Computed values

Within harmonic transition-state theory on optB88-vdW//rev-vdW-DF2, the reaction Ru(EtCp)2* + H* → Ru(EtCp)* + EtCpH* on Al-terminated RuAl(100) precovered with 13.6 H per nm² (1.61 nm² cell, EtCpH: 1-ethylcyclopentadiene) (remark: the same calculation in rev-vdW-DF2 missed its lab check on clean surfaces' barriers; only an estimate, as no saddle converged; may be too fast, as any rise to the separated fragments isn't counted) is found to have a common logarithm of the rate constant of the forward reaction in s⁻¹ per site, at 200 °C and unit coverages of -5.2, a common logarithm of the rate constant of the forward reaction in s⁻¹ per site, at 300 °C and unit coverages of -2.2 and a common logarithm of the rate constant of the forward reaction in s⁻¹ per site, at 400 °C and unit coverages of -0.1. Within RPBE//r2SCAN+rVV10, the ligand transfer F* + Htfac → tfac* + HF (tfac = trifluoroacetylacetonate), which hands tfac to a top Li atom (originally bonded to 5 F) on LiF(100) surface (1.18 nm² supercell) (remark: r2SCAN+rVV10 missed its lab check on barriers; a higher saddle may lie on the way; a lower path may exist; includes a rearrangement after desorption; the barrier may be largely the molecule's release from another site; the saddle may be that of another motion) is found to have an overall barrier including desorption (largest rise from any state to a later one) of 1.95 eV.